formula	symmetry	case	functional	remark	result
NbNiSi(101) slab	P4$_{2}$/mmc, #131	9.9 Å film	GGA-PBE	-	theoretical E$_{gap}$ 0.00 eV
Ti$_{2}$CN	R-3m, #166	neutral missing titanium atom, 28-atom cell, from the pure elements	GGA-PBE	doubtful: it includes the strain energy of another functional's geometry	E$_{f}$ 5.57 eV
ZrSSe	P3m1, #156	isolated sheet, 2 layers	PET-OMAD-S+D3(BJ) (machine-learned potential)	-	cleavage energy 0.74 J/m2
AlGa$_{3}$N$_{4}$	P3m1, #156	-	PET-OMat-S (machine-learned potential)	-	formation energy from the elements -0.75 eV per atom
YCl	R-3m, #166	isolated sheet, 3 layers	LDA (VWN)+SOC	-	average DOS within approximately ±0.2 eV of the Fermi level 1.735 states/eV per atom
perovskite SrTaNO$_{2}$	I4/mcm, #140	-	MACE-MPA-0 (machine-learned potential)	-	formation energy from the elements -2.48 eV per atom
Mg$_{3}$Zn$_{2}$O$_{5}$(001) slab	Immm, #71	15.0 Å film	GGA-PBEsol	-	average nearest-neighbor distance ⟨d$_{NN}$⟩ 2.070 Å; height difference between the highest and lowest nuclei in the film 13.49 Å; minimum interatomic distance 1.999 Å
LaIrSi$_{3}$	I4mm, #107	-	r²SCAN	doubtful: it includes the strain energy of another functional's geometry	formation energy from the elements -0.89 eV per atom